DFT results

Cs2Ir5O10 in P-1 was studied in r2SCAN, where its net spin moment equals 0.00 μB/atom.